Calculations on KTaF₆ (potassium hexafluorotantalate(V)) (space group R-3m, rhombohedral) with EV93 yield an average electron effective mass of 6.51 m₀.
With r²SCAN+D3(BJ), we obtain for Ca4AsSeSCl (space group I-4m2) (remark: doubtful) an average electron effective mass of 0.41 m₀.
Calculations on K₂HgBr₃Cl (space group Cm, monoclinic) with LDA (remark: doubtful: it relaxed to a cell whose proportions differ from the given one's by over 8%) yield an average electron effective mass of 0.31 m₀.
Calculations on In₂Al₃P₂As₃ (space group R3m, rhombohedral) with r2SCAN yield an average electron effective mass of 0.36 m₀.
With r2SCAN, we obtain for Mg₂Al₃InSe₈ (space group R-3m, rhombohedral) an average electron effective mass of 0.30 m₀.
Calculations on NaLi₂Nb₃O₆ (space group Cm, monoclinic) with BLYP (remark: doubtful) yield an average electron effective mass of 1.59 m₀.
Calculations on AcHgO₆I (space group P312, trigonal) with r²SCAN+D3(BJ) yield an average electron effective mass of 0.43 m₀.
With r2SCAN, we obtain for Cd5MgS4Te2 (space group Pmm2) an average electron effective mass of 0.15 m₀.
With SG4, we obtain for Ba₂BiI (space group R-3m, rhombohedral) an average electron effective mass of 0.35 m₀.
With HSE06, we obtain for CsAgTe (space group P-6m2, hexagonal) an average electron effective mass of 0.14 m₀.
With PBEsol+D3(BJ), we obtain for Bi₄SSe₃Te₂ (space group R3m, rhombohedral) an average electron effective mass of 0.14 m₀.
Calculations on AgHgPS₄ (space group Pc, monoclinic) with r2SCAN yield an average electron effective mass of 0.31 m₀.
With WC, we obtain for K₂LiP (space group R3m, rhombohedral) an average electron effective mass of 0.16 m₀.
With AK13, we obtain for Rb₂Ca₂SbBi (space group P4mm, tetragonal) (remark: doubtful) an average electron effective mass of 2.36 m₀.
Calculations on InSb₃N₂As₂ (space group P3m1, trigonal) with r²SCAN-L yield an average electron effective mass of 0.62 m₀.
With r²SCAN+rVV10, we obtain for Cd₃ZnS₃Te (space group R3m, rhombohedral) an average electron effective mass of 0.14 m₀.
With PBEsol, we obtain for Cd₂PbS₂Te (space group I-4m2, tetragonal) an average electron effective mass of 0.33 m₀.
Calculations on CuHg2ScTe4 (space group Cm) with HISS yield an average electron effective mass of 0.13 m₀.
With MVS, we obtain for LiGaS₂ (lithium gallium disulfide) (space group I-42d, tetragonal) an average electron effective mass of 0.42 m₀.
With r2SCAN, we obtain for Al₄GaPAs₄ (space group R3m, rhombohedral) an average electron effective mass of 0.33 m₀.
With LDA, we obtain for TlZnInI2Br4 (space group C2) an average electron effective mass of 0.70 m₀.
With r2SCAN, we obtain for HgAlSBr (space group P3m1, trigonal) an average electron effective mass of 0.37 m₀.
Calculations on GeInSbSe (space group P3m1, trigonal) with EV93 (remark: doubtful) yield an average electron effective mass of 0.13 m₀.
Calculations on MgCd₂HgSeTe₃ (space group Cm, monoclinic) with WC yield an average electron effective mass of 0.04 m₀.
Calculations on InGaAlAs₃ (space group C222₁, orthorhombic) with LDA yield an average electron effective mass of 0.04 m₀.
With revTPSS, we obtain for NaYRuH₆ (space group F-43m, cubic) an average electron effective mass of 0.70 m₀.
Calculations on BeAg2PbSe4 (space group I-4) with HISS+SOC yield an average electron effective mass of 0.14 m₀.
Calculations on ZrTiSnS₆ (space group P3m1, trigonal) with HLE17 (remark: doubtful) yield an average electron effective mass of 0.56 m₀.
Calculations on vacancy-ordered double perovskite cesium hexabromozirconate with PBEsol (remark: doubtful) yield an average electron effective mass of 1.48 m₀.
Calculations on Tl₇InS₄ (space group P3m1, trigonal) with MS2 yield an average electron effective mass of 0.23 m₀.
Calculations on Ag₂N₂C₂SO (space group Pm, monoclinic) with LDA yield an average electron effective mass of 0.81 m₀.
With r²SCAN+SOC, we obtain for CaSn₂Se₃ (space group P-3m1, trigonal) an average electron effective mass of 0.17 m₀.